At the r²SCAN-D4//ωB97X-D3(BJ) level, the gas-phase dissociation Sn(iPr)(NMe2)3 → Sn(NMe2)3 + iPr (remark: not checked against measurements) shows a bond strength (BDE, 0 K) of 1.81 eV. At the r2SCAN meta-GGA level, a free-standing 1.3 nm thick (110) film of Al3Sc (Pm-3m) (9 atomic layers, both faces Al-terminated, 300 K, current along [1-10]) (remark: not checked against measurements) shows a ballistic conductance per unit width of 7.24 G₀/nm, an area-normalized ballistic conductance of 0.432 ×10¹⁵ S/m², an area-normalized ballistic conductance relative to bulk of 0.755 and a fraction of bulk conductivity at the same constant scattering time of 0.442. At the PBEsol (partly with r²SCAN force constants) + T-matrix and Boltzmann transport level, Mg on C's site in 3C-SiC (F-43m) (charge +4, Mg relaxed off the site, like an interstitial beside a vacancy, no free-carrier scattering, 1e20 defects/cm³) (remark: the same calculation in r2SCAN missed its lab check on dopants that give free carriers; the defect's scattering is probably a little low; from a small supercell, whose images affect the defect strongly) shows a ⟨τph-def⁻¹⟩ at 2 THz (IFC perturbation only) of 1.1 ns⁻¹, a ⟨τph-def⁻¹⟩ at 3 THz (IFC perturbation only) of 13 ns⁻¹, a ⟨τph-def⁻¹⟩ at 4 THz (IFC perturbation only) of 360 ns⁻¹, a ⟨τph-def⁻¹⟩ at 6 THz (IFC perturbation only) of 110 ns⁻¹, a ⟨τph-def⁻¹⟩ at 8 THz (IFC perturbation only) of 150 ns⁻¹ and a ⟨τph-def⁻¹⟩ at 12 THz (IFC perturbation only) of 150 ns⁻¹. According to HSE06 hybrid DFT, F on O's site in amorphous In-Ga-Zn oxide (In:Ga:Zn = 2:1:3) (at an O site originally bonded to Ga at 1.86 Å, Zn at 1.99 Å, Zn at 2.07 Å, In at 2.24 Å) (remark: a learned potential made the glass; not checked against measurements; one site in one model) has an incorporation energy of ½F₂ into the O vacancy (initial charge 0, final charge +1, Fermi energy at the CBM, negative if exothermic) of -3.42 eV. At the r²SCAN+rVV10 level, the reaction Al-N + H2 → Al-H + H-N of one molecule with one Al-N bond in AlN with an amorphous structure (at one 1.79 Å bond picked for a low product, with the attacked Al bonded to 4 N, and the leaving N to 3 Al at angles of 107° and 136° to the bond, at the transition state) (remark: a learned potential made the glass; the attacked bond doesn't fully break) shows a wavenumber of the imaginary mode with the remaining glass immobilised of 522 cm^-1, an Al···N separation of the attacked centre and the leaving atom of 1.80 Å, an Al(attacked)–H(attacking, from the molecule) distance of 1.93 Å, a distance between the attacking H of the molecule and the transferred H of 0.79 Å and a N(leaving)–H(transferred) distance of 2.21 Å. According to ωB97X-D3(BJ), the product complex of the gas-phase protolysis Cu(hfac)(vtms) + HCl → Cu(vtms)Cl + Hhfac (singlet; Hhfac: hexafluoroacetylacetone (enol), hfac: hexafluoroacetylacetonate, vtms: vinyltrimethylsilane, SiC5H12) has a separation of the hydrogen and oxygen atoms between which the reaction forms a bond of 1.00 Å and a Mayer bond order (MBO) of the H–O bond created during the reaction of 0.82. At the PW6B95-D3(BJ)//ωB97X-D3(BJ) level, the gas-phase reaction MoO2Br2 + Si(NH2)(OSiH3)3 → MoO(NHSi(OSiH3)3)(OH)Br2 (second reactant: a molecular model of an amino group on oxide; surface modeled: silicon oxynitride) (remark: not checked against measurements; another of the model's groups binds in the highest saddle, which may lie too low) shows an enthalpy of the singlet transition state relative to the separated reactants at 298 K of 69.6 kJ mol⁻¹. According to rev-vdW-DF2 + harmonic transition-state theory, inward diffusion of H at the Pt(111) surface (the most weakly bound atom of an adsorbed layer of 14.8 H atoms/nm² (7 per cell), with the others left on the surface, from its most stable site up to 2.15 Å deep to that 2.15 to 4.3 Å deep, no tunneling) (remark: not checked against measurements) has a decimal logarithm of the rate constant k in reciprocal seconds at 200 °C of 10.2, a decimal logarithm of the rate constant k in reciprocal seconds at 300 °C of 10.6 and a decimal logarithm of the rate constant k in reciprocal seconds at 400 °C of 11.0. At the r²SCAN+rVV10 level, wurtzite GaN alloyed with Zn and Nb at 8.33% and 4.17% of the cation sites, respectively (stress-free, one quasi-random Ga42Zn4Nb2N48 cell) (remark: not checked against measurements) shows a clamped static relative permittivity perpendicular to the c axis of 10.24 and a static k value along c at fixed strain of 11.44. According to r2SCAN meta-GGA, hexagonal Au₂Nb (P6/mmm) (remark: not checked against measurements; the lattice has imaginary phonons at 295 K in one or more functionals) has a ρ₀λ product along a (constant mean free path approximation) of 30.4 ×10⁻¹⁶ Ω m², a ρ₀λ product along c (constant mean free path approximation) of 9.38 ×10⁻¹⁶ Ω m² and a (ρ₀λ)_avg, average over transport directions, constant mean free path of 17.4 ×10⁻¹⁶ Ω m². According to r²SCAN+rVV10, the Cl adatom on free-standing monolayer SnSe (puckered) (remark: such values missed their lab check) has a (+/−) thermodynamic transition level above the valence band edge of 0.28 eV, a (+/−) thermodynamic transition level below the conduction band edge of 1.11 eV and a vacuum-referenced (+1/-1) charge transition level of -4.37 eV. According to r²SCAN+rVV10, one H2 molecule on free-standing graphene with a single C vacancy (remark: r2SCAN+rVV10 missed its lab check on the few such cases measured; the molecule can also react with the sheet) has an E_ads (physisorption, negative = bound) of -0.050 eV.